formula; space group; system; theory; remark; result
orthorhombic As2 Se5; Fdd2; -; PBEsol+D3(BJ); -; "calculated largest gap near EF 1.786 eV; calculated energy separation between the highest filled and lowest empty states 1.786 eV"
monoclinic Co1 Ge2 Ni7 Si2; Pm; Ga at the Si position (Ga_Si) (next to 10 Ni), 1-in-4 replacement; TM; -; density of states N(E) averaged over approximately EF ± 0.4 eV 0.489 states/eV per atom
tetragonal Hf2 Si1; I4/mcm; Pb at the Hf position (Pb_Hf), 1-in-16 replacement; r2SCAN+SOC; doubtful: it includes the strain energy of another functional's geometry; substitutional energy 2.59 eV
hcp Co; -; substitutional Ge (Ge_Co), 1-in-36 replacement; DFT (LDA); -; "density of states N(E) averaged over approximately EF ± 0.4 eV 1.170 states/eV per atom; spin polarization around the Fermi energy -31.80 %; maximum spin magnetic moment on a single atom 1.584 Bohr magnetons"
Hf2 Mg3 N6 Ti1; -; (100) slab, about 13 Å thick, orientation given in the ordered crystal's axes, with calcium in place of the outermost magnesium; DFT-PBEsol; -; EA 2.08 eV
monoclinic O7 Sn1 Ti3; P2_1/m; Tl at the Sn position (Tl_Sn), 1-in-4 replacement; DFT-PBEsol; -; "net spin magnetisation per cell 1 Bohr magnetons; maximum spin magnetic moment on a single atom 0.158 Bohr magnetons"
MgLaIrSi2; I-4m2; -; MACE-MPA-0 (machine-learned potential); -; "single-crystal elastic constant C44 77.35 GPa; Poisson's ratio νH in the Hill approximation 0.278; longitudinal wave speed cL in a polycrystal 5.248 km s⁻¹; polycrystalline transverse sound velocity 2.911 km s⁻¹; Debye temperature from elastic constants 363.1 K"
tetragonal Pt8 Te1; I4/mmm; (001) facet, film thickness 5.9 Å; mBEEF; -; calculated bandgap energy 0.00 eV
cubic La1 Pd7; Fm-3m; neutral Pd antisite on the La site (Pd_La), 32-atom simulation cell, Pd-rich chemical potentials; DFT-PBEsol; -; defect formation energy 0.84 eV
trigonal Ge3 Ti5; P-31m; Ga at the Ge position (Ga_Ge), 1-in-18 replacement; r2SCAN+D3(BJ); -; density of states N(E) averaged over approximately EF ± 0.4 eV 0.672 states/eV per atom
tetragonal Mn1 Pt8; I4/mmm; neutral Pt vacancy (V_Pt) (next to 2 Mn and 10 Pt), 27-atom host supercell; DFT-r2SCAN; -; "density of states N(E) averaged over approximately EF ± 0.4 eV 1.014 states/eV per atom; spin polarization around the Fermi energy 18.07 %; net spin magnetisation per cell 14.14 Bohr magnetons; maximum spin magnetic moment on a single atom 4.146 Bohr magnetons"
rhombohedral C4 Cu4 N4 S3 Se1; R3m; -; DFT-r2SCAN; -; mean atomic volume 17.6 Å³/atom
orthorhombic As4 Ca2 Nb1 Ni3; C222; La at the Ca position (La_Ca), 1-in-6 replacement; HSEsol; -; density of states N(E) averaged over approximately EF ± 0.4 eV 0.354 states/eV per atom
tetragonal Al4 Ca3 Pd4; I-42m; neutral Al vacancy (V_Al), 33-site supercell, all Δμ = 0 relative to the elemental phases; optB88-vdW; doubtful: it includes the strain energy of another functional's geometry; defect formation energy 1.13 eV
Nb3ReSe8; -; sheet; DFT-PBEsol; -; "lattice parameter a 3.360 Å; lattice parameter b 11.65 Å; distance between the outermost atomic planes 3.374 Å"
trigonal S4 Se2 Ti3; P3m1; Te at the Se position (Te_Se) (site 2 of 2), 1-in-8 replacement; SG4; -; density of states N(E) averaged over approximately EF ± 0.4 eV 0.305 states/eV per atom
rhombohedral Se2 Y3; R-3m; (11-20) facet, film thickness 3.9 Å; DFT-r2SCAN; -; "average nearest-neighbour interatomic distance 2.788 Å; geometric slab thickness excluding atomic radii 2.367 Å; min. internuclear distance 2.770 Å"
orthorhombic Ag3 Au3 Ga1 In2 Y3; Imm2; -; DFT-r2SCAN; -; mean atomic volume 20.5 Å³/atom
cubic Au3 In4; I-43d; neutral In antisite on the Au site (In_Au), 28-atom simulation cell, Au-rich chemical potentials; rMS-RPBEl; doubtful: it includes the strain energy of another functional's geometry; defect formation energy 1.07 eV
beta-InSe; -; Be at the Se position (Be_Se), 1-in-16 replacement; HSE06+D3(BJ); -; calculated energy separation between the highest filled and lowest empty states 0.000 eV
hexagonal Ba1 Ga3; P6_3/mmc; (10-11) facet, film thickness 14.5 Å; DFT-PBEsol; -; E_surf 0.66 J/m2
tetragonal Pb1 Sr3 Te4; P4/mmm; (110) facet, film thickness 16.4 Å; DFT-HSE06; -; valence band maximum below the vacuum level 4.89 eV
cubic Ge1 Mn3; Pm-3m; Pt at the Ge position (Pt_Ge), 1-in-8 replacement; PET-OMat-S (machine-learned potential); -; substitutional energy 0.24 eV
BaCoSi; P4/nmm; -; PBEsol+DMFT; -; "maximum PM-phase persistent d-shell moment 0.085 Bohr magnetons; max. instantaneous d moment 1.351 Bohr magnetons; quasiparticle mass enhancement 1.108"
Cs2Ni3Te4; Fmmm; (110) surface, 11.4 Å film; DFT-r2SCAN; -; E_surf 0.57 J/m2
PtGeTe; Pca21; -; MACE-MPA-0 (machine-learned potential); -; mean atomic volume 21.2 Å³/atom
PtPS; P213; (001) surface, 8.7 Å film; HSEsol+SOC; doubtful: it includes the strain energy of another functional's geometry; E_surf 0.37 J/m2
tetragonal Ag2 As1 Na1 O4; I-42m; (100) facet, film thickness 4.9 Å; DFT (LDA); -; EA 4.13 eV
orthorhombic Ge1 O4 Si1; Pmmm; -; DFT-PBEsol; -; calculated bandgap energy 2.79 eV
monoclinic Mo1 Ta3 W2; Pm; neutral W vacancy (V_W) (8-fold site), 36-atom host supercell; r2SCAN+D3(BJ); -; density of states N(E) averaged over approximately EF ± 0.4 eV 0.778 states/eV per atom
Cr2ZnC; P63/mmc; neutral Zn vacancy, 32-atom cell, from the pure elements; DFT-PBEsol; doubtful; defect formation energy 2.47 eV
tetragonal Co3 Fe4; I4/mmm; (100) facet, film thickness 5.6 Å; DFT-PBEsol; -; "density of states N(E) averaged over approximately EF ± 0.2 eV 0.853 states/eV per atom; spin polarization around the Fermi energy -50.16 %; maximum spin magnetic moment on a single atom 2.932 Bohr magnetons"